When a (110)-oriented surface of C2NTi2V [I4mm] (8.4 Å film) is calculated with PET-MAD-S 1.6 (machine-learned potential), the surface energy γ is 1.5 J m⁻².
We ran PET-MAD-S 1.6 (machine-learned potential) on ordered PtS0.5Te0.5 [R3m] (remark: doubtful: it includes the strain energy of another functional's geometry) and found that its ΔEf is -0.3 eV/atom.
We ran LDA on a sheet of Sb4Se3Te3 [Pm] (2 layers) (remark: doubtful) and found that its IP is 4.7 eV.
When Ge substituting for As in V6SiAs [Pm-3] (1 in 4) is calculated with PET-MAD-S 1.6 (machine-learned potential), the substitution energy E_sub is 0.7 eV.
When a (100)-oriented surface of HfO4Sn [Cmmm] (10.2 Å film) is calculated with HSE06@PBE, the E_vac − E_CBM is 5.6 eV.
When the (11-20) surface of Li2GeWO6 [R-3] (10.1 Å film) is calculated with PBE, the avg. NN distance rNN is 1.846 angstrom, the separation of the film's two opposite outermost atomic planes is 10.00 angstrom and the minimum atomic pair distance r_min is 1.739 angstrom.
When As4CdGa4Se [R3m] is calculated with PBE+D3(BJ), the computed bandgap is 0.0 eV.
When In substituting for Sn in NbSnS4 [P-3m1] (1 in 4) is calculated with PBE+D3(BJ), the substitution energy E_sub is 0.5 eV.
When a N-on-C substitution (site 3 of 5) in ordered Sn0.2Si0.8C [R3m] (6.67% N) is calculated with PBE (remark: doubtful), the net spin magnetic moment per cell is 0.250 μ_B and the largest atomic spin magnetic moment is 0.016 μ_B.
When a (010)-oriented surface of ordered Ge0.5Si0.5O2 [Cmmm] (12.4 Å film) is calculated with HSEsol, the IP is 9.1 eV.
We ran rev-vdW-DF2 on a 2D sheet of CdI2-type iron dibromide (1 layer) and found that its work function Φ is 5.4 eV.
We ran LDA on Mg2CdC3N6 [C2/m] and found that its CBM effective mass is 1.02 m₀.